[HSE06 hybrid DFT] β-Ga2O3 in C2/m, #12, Cd_Ga, charge +1, spin 1, on the Ga site with 6 O at a mean 2.00 Å, about Cs symmetry, nucleus: O with 2 Ga at 1.88 to 2.01 Å and 1 Cd at 2.17 Å, with the most spin, mean of 2 alike: site-projected net spin of p character (PAW sphere) = 0.426 electrons
[HSE06 hybrid DFT] HfZrO4 in Pc, La on Hf's site next to Si on Hf's site, polar orthorhombic phase, Hf and Zr in alternate (001) planes, charge 0, spin 1/2, about C1 symmetry, nucleus: O with 2 Hf at 2.07 to 2.12 Å and 1 Zr at 2.14 Å, 2.55 Å from the atom with the most spin (remark: a lower, rearranged state exists): site-projected net spin of p character (PAW sphere) = 0.044 electrons
[HSE06 hybrid DFT] 2H-AlN, (C_N + Ge_Al) complex, charge +1, spin 1/2, about Cs symmetry, nucleus: N with 4 Al at 1.89 to 1.91 Å, 3.02 Å from the atom with the most spin, mean of 2 alike: site-projected net spin of p character (PAW sphere) = 0.037 electrons
[HSE06 hybrid DFT] wurtzite ZnO in P6_3mc, #186, N_i, charge 0, spin 1/2, about Cs symmetry, nucleus: N with 1 O at 1.36 Å and 2 Zn at 1.93 to 1.94 Å, part of the defect and with the most spin: site-projected net spin of p character (PAW sphere) = 0.493 electrons
[HSE06 hybrid DFT] wurtzite GaN in P6_3mc, #186, (F_N + Fe_Ga) complex, charge +2, spin 5/2, about Cs symmetry, nucleus: N with 1 Fe at 1.91 Å and 3 Ga at 1.95 to 1.97 Å, 1.91 Å from the atom with the most spin, mean of 2 alike: site-projected net spin of p character (PAW sphere) = 0.123 electrons
[HSE06 hybrid DFT] alpha-Al2O3 in R-3c, #167, Ir_Al, charge -1, spin 1/2, about C1 symmetry, nucleus: O with 3 Al at 1.77 to 1.89 Å and 1 Ir at 2.20 Å, 2.2 Å from the atom with the most spin: site-projected net spin of p character (PAW sphere) = 0.075 electrons
[HSE06 hybrid DFT] bixbyite Y2O3, Sb_Y, charge +1, spin 1/2, on the Y site with 6 O at a mean 2.28 Å, about C3 symmetry, nucleus: O with 1 Sb at 2.12 Å and 3 Y at 2.32 to 2.40 Å, 2.12 Å from the atom with the most spin, mean of 3 alike (remark: this charge is never the stable one): site-projected net spin of p character (PAW sphere) = 0.062 electrons
[HSE06 hybrid DFT] bixbyite In2O3 in Ia-3, Al on In's site next to N on O's site, charge 0, spin 1/2, on the In site with 6 O at a mean 2.18 Å, about C1 symmetry, nucleus: O with 4 In at 2.16 to 2.21 Å, 2.86 Å from the atom with the most spin: site-projected net spin of p character (PAW sphere) = 0.028 electrons
[HSE06 hybrid DFT] BN in F-43m, #216, (Be_B + C_N) complex, charge -1, spin 1/2, about C3v symmetry, nucleus: Be with 3 N at 1.63 Å and 1 C at 1.82 Å, part of the defect, 1.82 Å from the atom with the most spin: site-projected net spin of p character (PAW sphere) = 0.092 electrons
[HSE06 hybrid DFT] baddeleyite-type HfO2, (Al_Hf + Zr_Hf) complex, charge 0, spin 1/2, about C1 symmetry, nucleus: O with 3 Hf at 2.02 to 2.16 Å, 2.93 Å from the atom with the most spin (remark: a lower, rearranged state exists): site-projected net spin of p character (PAW sphere) = 0.021 electrons
[HSE06 hybrid DFT] hexagonal La2O3, (Ge_La + O_i) complex, charge 0, spin 1/2, about C1 symmetry, nucleus: O with 1 O at 2.19 Å and 5 La at 2.49 to 2.88 Å, with the most spin (remark: this charge is never the stable one): site-projected net spin of p character (PAW sphere) = 0.479 electrons
[HSE06 hybrid DFT] baddeleyite (ZrO2), (Mg_Zr + Ta_Zr) complex, charge 0, spin 1/2, about C1 symmetry, nucleus: O with 1 Mg at 2.18 Å and 2 Zr at 2.20 to 2.26 Å, with the most spin (remark: this charge is never the stable one): site-projected net spin of p character (PAW sphere) = 0.690 electrons
[HSE06 hybrid DFT] HfSiO4 in I41/amd, Si on Hf's site next to a vacancy of O, charge -1, spin 1/2, about C1 symmetry, nucleus: O with 2 Si at 1.65 to 1.75 Å and 1 Hf at 2.35 Å, 1.75 Å from the atom with the most spin: site-projected net spin of p character (PAW sphere) = 0.035 electrons
[HSE06 hybrid DFT] Si2N2O in Cmc2_1, #36, (Al_Si + B_Si) complex, charge 0, spin 1, about C1 symmetry, nucleus: N with 1 B at 1.66 Å and 2 Si at 1.81 to 1.82 Å, 2.64 Å from the atom with the most spin: site-projected net spin of p character (PAW sphere) = 0.523 electrons
[HSE06 hybrid DFT] periclase (MgO), (F_O + V_Mg) complex, charge +2, spin 3/2, about C2v symmetry, nucleus: O with 5 Mg at 2.06 to 2.08 Å, 3.01 Å from the atom with the most spin, mean of 2 alike (remark: HSE06, which gave the structure, may spread the hole too far): site-projected net spin of p character (PAW sphere) = 0.149 electrons
[HSE06 hybrid DFT] tetragonal SrTiO3 in I4/mcm, Cr on Ti's site, charge +1, spin 1/2, about C1 symmetry, nucleus: O with 1 Cr at 1.75 Å, 1 Ti at 2.28 Å and 3 Sr at 2.63 to 2.82 Å, 1.75 Å from the atom with the most spin (remark: some of the distortion may be the host's own): site-projected net spin of p character (PAW sphere) = -0.074 electrons